Calculated properties

a-In–Ga–Zn–O with cation ratio In:Ga:Zn = 1:2:1, In atom (with a share of the trapped electrons; neighbours O at 2.12, 2.16, 2.18 and 2.46 Å; nearest metal Ga at 2.67 Å; 1.44 Å from the defect) at an O vacancy (charge 0; the missing O was bonded to 1 In, 2 Ga and 1 Zn; nearest metals In at 1.4 Å, Ga at 1.8 Å, Zn at 2.5 Å, Ga at 2.5 Å and Ga at 3.5 Å)
functional: r²SCAN
remark: such values missed their lab check, which had only other elements; a learned potential made the glass
¹¹⁵In nuclear quadrupole coupling constant (C_Q): 304 MHz
quadrupolar asymmetry parameter ηQ: 0.68

Ru(0001) with one hcp-bound O atom per four top-layer Ru atoms (2×2 periodicity), Al atom (in CH3Al; bonded to C, and to O and 2 Ru of the surface) of reacted AlHMe2 (split into CH4Al (on O and Ru) and CH3 (on Ru)), surface coverage 0.99 nm⁻²
functional: r²SCAN ΔSCF on r²SCAN+rVV10 geometries
remark: not checked against measurements; other products may be lower
core-level Al 2p3/2 binding-energy shift (relative to Al bonded to H and 2 C in gaseous AlHMe2, after adding the adsorbate-free surface's work function): -1.53 eV
initial-state part of the Al 2p3/2 shift (relative to Al bonded to H and 2 C in gaseous AlHMe2, after adding the adsorbate-free surface's work function): 1.61 eV
final-state (screening) part of the Al 2p3/2 shift (relative to Al bonded to H and 2 C in gaseous AlHMe2, after adding the adsorbate-free surface's work function): -3.14 eV

two hydrogen atoms substituting for one oxygen atom in a low-density amorphous InGaZnO4 model (5.24 g/cm³), average over sites
functional: HSE06 + transition-state theory with r²SCAN prefactors
remark: a learned potential made the glass; not checked against measurements
log10 rate constant (s⁻¹) for the lowest-barrier conversion of two metal-bound H into one metal-bound H and a hydroxyl, q = 0, T = 100 °C: -7.5
log10 rate constant (s⁻¹) for the lowest-barrier conversion of two metal-bound H into one metal-bound H and a hydroxyl, q = 0, T = 250 °C: -1.5
log10 rate constant (s⁻¹) for the lowest-barrier conversion of two metal-bound H into one metal-bound H and a hydroxyl, q = 0, T = 400 °C: 1.9

Ir(C2H4) on Ir(111) with 3.9 preadsorbed CO per nm², slab cell with a surface area of 1.03 nm²
functional: rev-vdW-DF2
remark: this method missed its lab check on clean surfaces
formation energy w.r.t. Ir(s) + CH4(g) + H2(g): 2.33 eV
shift in adsorption energy vs. the clean surface (positive if weaker): 0.22 eV

SrTiO3 (Pm-3m), cubic perovskite structure, in shear on (110) along [001], other stresses relaxed
functional: RPBE
remark: the same calculation in r2SCAN missed its lab check; in r2SCAN the structure is unstable, or nearly so, even before it's strained; another distortion may set in much earlier; earlier instabilities weren't tested
ideal shear strength (first maximum of the true stress): 33.3 GPa

Ag5 cluster adsorbed on monolayer MoS2, no reaction with the surface
functional: r²SCAN+rVV10
remark: this method missed its lab check; the program warned about an electronic state; the flat form isn't level
energy of the heaped or upright form less the flat-lying form: -0.03 eV

gas-phase dissociative ionization e⁻ + SnMe2(NH2)2 → SnMe(NH2)2⁺ + CH3 + 2 e⁻
functional: PBE0-D3(BJ)//ωB97X-D3(BJ)
remark: not checked against measurements
Eth (thermochemical, 0 K): 9.03 eV

amorphous SiO2 surface with an OH density of 4.1 nm⁻², reaction O-H* + Ru(chd)(CO)3 → O-Ru(CO)3(chd·H)* (Ru(chd)(CO)3 = tricarbonyl(1,3-cyclohexadiene)ruthenium) at a full inhibitor layer of butylphosphonic acid (bound by BuPO3H2 + OH* → PC4H10O3* + H2O; 3.4 per nm²), less one molecule per cell,, 1.45 nm² slab cell, gas phase at 10 Pa
functional: transition-state theory on ωB97M-V//r²SCAN+rVV10
remark: not checked against measurements; one patch of a glass that a learned potential made; the product can fall back, so it assumes a further step that takes 1 s; the slab has a lower form; with estimated vibrations
log10 of the net turnover frequency in s⁻¹ at 150 °C, neglecting competing reactions: -22.9
log10 of the net turnover frequency in s⁻¹ at 250 °C, neglecting competing reactions: -19.3
log10 of the net turnover frequency in s⁻¹ at 350 °C, neglecting competing reactions: -18.5